| Compound | Space group | Case | Method | Result |
|---|---|---|---|---|
| Co15RuAl15B | Pc, no. 7 | - | DFT (r2SCAN) | formation energy from the elements -0.48 eV/atom |
| NiZr7Te14 | P3 | - | DFT (r2SCAN) | average volume per atom 30.3 Å^3/atom |
| Ti2ReGa5 | P4/mmm, no. 123 | - | DFT (r2SCAN) | average volume per atom 15.1 Å^3/atom |
| TaMo4C5 | P63/mmc, no. 194 | - | DFT (PBEsol) | formation energy from the elements -0.27 eV/atom |
| Hf5Si3(11-22) surface | P63/mcm, no. 193 | - | DFT (r2SCAN) | E_surf 2.03 J/m² |
| Cs3LuH6 | P-1, no. 2 | - | hybrid DFT (HSE06) | formation energy from the elements -0.33 eV/atom |
| Ca7Mg2Sb2Te6 | R-3m | - | r2SCAN+rVV10 | G-modulus 22 GPa; elastic modulus (E) 55 GPa |
| ordered Ti3In0.5Ga0.5 | P-6m2, no. 187 | - | DFT (PBEsol) | G-modulus 52 GPa; elastic modulus (E) 137 GPa |
| GaB4As5 | I-4, no. 82 | H interstitial defect (H_i) | the study of a defect (r2SCAN+rVV10, against HSE06's band edges) | formation energy of the defect with the Fermi level at mid-gap, under growth conditions that favour it 2.42 eV |
| Ba2MgH6 | R-3m | - | r2SCAN+rVV10 | average volume per atom 14.1 Å^3/atom |
| cuprous hexafluorophosphate | R-3, no. 148 | - | DFT (r2SCAN) | volumetric mass density 3.71 g/cm^3; atomization energy per atom 3.93 eV/atom |
| EuCu11SiO4(PO4)3 | Cm, no. 8 | - | r2SCANh | formation energy from the elements -1.50 eV/atom |
| BaLa2ZnTe5 | I4/mcm | - | hybrid DFT (HSE06) | calculated band gap 0.75 eV |
| Sr27O26Te | Fm-3m, no. 225 | - | DFT (r2SCAN) | formation energy from the elements -2.86 eV/atom |
| MgPd7Si2 | I4/mmm, no. 139 | - | DFT (r2SCAN) | average volume per atom 15.2 Å^3/atom |
| TlYThTe4 | P2/m, no. 10 | - | r2SCAN+rVV10 | formation energy from the elements -1.28 eV/atom |